Calculated properties

inward migration of O at the ScSi(010) surface with Sc termination, axes c < a < b, the most weakly bound atom of an adsorbed layer of 5.2 O atoms/nm² (3 per cell), with the others left on the surface, from its most stable site up to 2.15 Å deep to that 2.15 to 4.3 Å deep by rev-vdW-DF2 (remark: not checked against measurements; the saddle leads to a state with a displaced host atom) → overall energy barrier without zero-point correction 0.88 eV
TiN(111), with a full layer of NH in the places of the next N, reaction N-H* + TiBr4 → N-TiBr3* + HBr (first ligand exchange), 0.93 nm² cell by RPBE//r²SCAN+rVV10 (remark: r2SCAN+rVV10 missed its lab check on barriers; a higher saddle may lie on the way; a lower path may exist; the path ends above the lowest product, and the step's own rise may be far lower) → overall barrier height, largest energy difference between any state and a later, higher one, counting desorption 1.57 eV
SiO₂ (amorphous, OH coverage 4.1 nm⁻²), reaction O-H* + O-Pd(acac)* → (O)2Pd* + Hacac (later ligand exchange; following O-H* + Pd(acac)2 → O-Pd(acac)* + Hacac; the grafted Pd is bonded to one O and one OH of the surface), periodic cell with a 1.45 nm² cross section by HSE06-D3(BJ)//r²SCAN+rVV10 (remark: r2SCAN+rVV10 missed its lab check on barriers; may be largely strain; one patch of a glass that a learned potential made; the path ends above the lowest product, and the step's own rise may be far lower) → largest energy rise from any state to any later state along the reaction coordinate, including product desorption 3.57 eV
Ni(111) with 1.2 Br per nm² on its terrace, etch step *NiBr + *Br → NiBr2(g) (the Ni is an adatom, and takes Br from the terrace), 0.83 nm² cell by r²SCAN+rVV10 (remark: not checked against measurements; a higher saddle may lie on the way; the open-shell product is less sure) → maximum energy climb along the path through desorption, from any state to a later one 3.49 eV
outward transport of fluorine atoms at the PtSi (011) facet terminated by silicon, b < a < c, 1.3 F/nm², deeper (2.37–4.73 Å) to shallower (≤ 2.37 Å) most stable site by r²SCAN+rVV10 on rescaled rev-vdW-DF2 geometries (remark: not checked against measurements) → overall energy barrier without zero-point correction 1.29 eV
amorphous AlOF, ligand transfer F* + Zn(C2H5)2 → C2H5* + ZnF(C2H5), which hands C2H5 to a top Al atom (originally bonded to 4 F and 2 O), lateral cell area of 1.39 nm² by ωB97M-V//r²SCAN+rVV10 (remark: r2SCAN+rVV10 missed its lab check on barriers; a more strongly bound state lies off this path; one site of one small amorphous model; the ligand ends on another atom; the starting site has a lower form) → maximum energy climb along the path through desorption, from any state to a later one 1.92 eV
outward diffusion of S at the Al-terminated γ-TiAl(110) surface, indices of the four-atom cell, 1.5 S atoms/nm², from its most stable site up to 2.15 Å deep to that on the surface by rev-vdW-DF2 (remark: not checked against measurements; metastable, as a structure with a displaced host atom lies lower; the saddle leads to a state with a displaced host atom) → overall energy barrier without zero-point correction 0.79 eV, zero-point energy correction to the barrier -0.03 eV, pre-exp. factor (300 °C) 9.6e+12 s⁻¹
ZnF2(110), ligand transfer F* + SnCl4 → Cl* + SnFCl3, which hands Cl to a top Zn atom (originally bonded to 5 F), 1.65 nm² cell by ωB97M-V//r²SCAN+rVV10 (remark: r2SCAN+rVV10 missed its lab check on barriers; a higher saddle may lie on the way; the product has a lower form) → maximum energy climb along the path through desorption, from any state to a later one 2.29 eV
hydrogen-terminated 4H-SiC(0001) with one Si-H bond per top-layer Si atom, etch step (*C)3Si• + Br2(g) → (*C)3SiBr + Br(g) (the dangling bond taking Br from Br2), periodic slab with a lateral area of 0.98 nm² by HSE06-D3(BJ)//r²SCAN+rVV10 with a CCSD(T) cluster correction (remark: this method missed its lab check on barriers; no saddle was found; on the hexagonally stacked one of this polytype's two terraces; semilocal DFT tends to lower or remove radicals' barriers) → overall activation barrier including desorption (largest uphill energy difference from any state to a later one) 0.16 eV
B out-diffusion at the Si/Ti-terminated TiSi(210) surface, axes b < c < a, 1.0 B atoms/nm², from its most stable site 2.15 to 4.3 Å deep to that up to 2.15 Å deep by RPBE on rescaled rev-vdW-DF2 geometries (remark: not checked against measurements) → overall energy barrier without zero-point correction 1.80 eV
Ti(0001) with a terrace Br density of 0.8 per nm², etch step *TiBr + *Br → TiBr2(g) (the Ti is an adatom, and takes Br from the terrace), lateral cell area of 1.19 nm² by rev-vdW-DF2//r²SCAN+rVV10 (remark: not checked against measurements; a higher saddle may lie on the way; a lower path may exist; its electronic state is in doubt; other bonds change too; r2SCAN+rVV10's magnetism here may be an artefact; the open-shell product is less sure) → maximum energy climb along the path through desorption, from any state to a later one 5.04 eV
diffusion of subsurface N toward the stepped Ir(211) surface, adsorbate density 9.6 N nm⁻² (7/cell), subsurface-to-surface path of the weakest-bound atom between its lowest-energy sites, initial depth up to 2.15 Å, remaining adsorbates on the surface by BEEF-vdW on rescaled rev-vdW-DF2 geometries (remark: not checked against measurements) → overall energy barrier without zero-point correction 0.44 eV
(010)-oriented β-Ga₂O₃ with a hydroxylated surface, 5.8 terminal and 5.8 bridge-bonded OH per nm², reaction O-H* + Hf(NEtMe)4 → O-Hf(NEtMe)3* + HNEtMe (first ligand exchange), 1.37 nm² slab cell by RPBE//r²SCAN+rVV10 (remark: r2SCAN+rVV10 missed its lab check on barriers; a barrierless path may exist; a lower path may exist; the path ends above the lowest product, and the step's own rise may be far lower) → overall barrier height, largest energy difference between any state and a later, higher one, counting desorption 1.42 eV
inward migration of atomic boron at the (100) surface of molybdenum, B coverage 1.3 × 10¹⁴ cm⁻², on-surface → subsurface (to 2.15 Å depth), lowest-energy site for each by r²SCAN+rVV10 on rescaled rev-vdW-DF2 geometries (remark: not checked against measurements; the saddle leads to a state with a displaced host atom) → overall energy barrier without zero-point correction 2.25 eV
inward migration of atomic hydrogen at the (111) surface of palladium, 15.1 at./nm² of adsorbed H (9 per simulation cell), surface-to-subsurface migration of the weakest-bound atom between its most stable sites, final depth up to 2.15 Å, others as surface spectators by RPBE on rescaled rev-vdW-DF2 geometries (remark: not checked against measurements) → overall energy barrier without zero-point correction 0.38 eV
bare hexagonal La₂O₃(0001), etch step *OH + *OH → *O + H2O(g) (H2O forming from OH and a neighbouring OH; once the site has reacted with 2 HBr), periodic slab with a lateral area of 1.20 nm² by rev-vdW-DF2//r²SCAN+rVV10 (remark: not checked against measurements; a higher saddle may lie on the way; includes a rearrangement after desorption; the initial surface may have a lower form) → overall activation barrier including desorption (largest uphill energy difference from any state to a later one) 1.42 eV
fluorine-passivated α-Al₂O₃(0001) with 10.2 fluorine atoms per nm², ligand transfer F* + Zn(C2H5)2 → C2H5* + ZnF(C2H5), which hands C2H5 to a top Al atom (originally bonded to 2 O and 2 F), lateral cell area of 1.37 nm² by ωB97M-V//r²SCAN+rVV10 (remark: r2SCAN+rVV10 missed its lab check on barriers; a more strongly bound state lies off this path; the starting site has a lower form) → maximum energy climb along the path through desorption, from any state to a later one 1.16 eV
F in-diffusion at Al/Ir-terminated IrAl(110), 5.9 at./nm² of adsorbed F (3 per simulation cell), surface-to-subsurface migration of the weakest-bound atom between its most stable sites, final depth up to 2.15 Å, others as surface spectators by BEEF-vdW on rescaled rev-vdW-DF2 geometries (remark: not checked against measurements; a whole plane shifted sideways, so it may depend on the slab's size; the saddle leads to a state with another adatom moved) → overall energy barrier without zero-point correction 5.12 eV
(001) surface of monoclinic HfO₂, hydroxylated with 7.6 bridging OH per nm², reaction O-H* + SiH2(NEt2)2 → O-SiH2(NEt2)* + HNEt2 (first ligand exchange), periodic cell with a 1.06 nm² cross section by HSE06-D3(BJ)//r²SCAN+rVV10 (remark: r2SCAN+rVV10 missed its lab check on barriers) → largest energy rise from any state to any later state along the reaction coordinate, including product desorption 0.75 eV
Ge(111), with one H on each top Ge atom, etch step (*Ge)SiBr3 + H(g) → *Ge• + SiHBr3(g) (H• breaking the last Si-Ge back bond, from the Si side), 1.25 nm² cell by RPBE//r²SCAN+rVV10 (remark: r2SCAN+rVV10 missed its lab check on barriers; no saddle was found; semilocal DFT tends to lower or remove radicals' barriers) → maximum energy climb along the path through desorption, from any state to a later one 0.00 eV
inward migration of atomic boron at the (100) surface of tungsten, 1.2 B nm⁻², initial state: lowest-energy site ≤ 2.15 Å deep, final state: lowest-energy site 2.15–4.3 Å deep by rev-vdW-DF2 (remark: not checked against measurements; a host atom moved far off its site; a lower route may have been missed) → overall energy barrier without zero-point correction 3.29 eV, zero-point energy correction to the barrier 0 eV, pre-exp. factor (300 °C) 6e+12 s⁻¹
fluorinated rutile SnO₂ (110) facet with 9.3 × 10¹⁴ F atoms/cm², ligand transfer F* + AlCl(CH3)2 → Cl* + AlF(CH3)2, which hands Cl to a top Sn atom (originally bonded to 5 O and 1 F), lateral cell area of 1.29 nm² by HSE06-D3(BJ)//r²SCAN+rVV10 (remark: r2SCAN+rVV10 missed its lab check on barriers; a barrierless path may exist; a higher saddle may lie on the way; a lower path may exist; its electronic state is in doubt; other bonds change too; sensitive to the slab's thickness; the path was followed in a higher electronic state; the products lie above the transition state; the saddle covers only part of the step) → maximum energy climb along the path through desorption, from any state to a later one 1.42 eV
ZnO(0001) (wurtzite), hydroxylated with 5.6 bridging OH/nm², etch step *Zn + *OH + HF(g) + H2O(g) → *Zn-F + H2O(g) + H2O(g) (HF turning OH into H2O, with H2O as the proton's relay), periodic slab with a lateral area of 1.08 nm² by HSE06-D3(BJ)//r²SCAN+rVV10 (remark: not checked against measurements; a better way to the gas may need less; a higher saddle may lie on the way; other bonds change too; the polar slab has an unscreened field; the saddle covers only a later part of the step) → overall activation barrier including desorption (largest uphill energy difference from any state to a later one) 2.52 eV
inward diffusion of C at the Si-terminated (011) facet of MnP-type RhSi, cell axes b < a < c, 1.3 C per nm², starting at the favoured surface site and ending at the favoured site ≤ 2.15 Å deep by BEEF-vdW on rescaled rev-vdW-DF2 geometries (remark: not checked against measurements; a lower route may have been missed) → overall energy barrier without zero-point correction 1.53 eV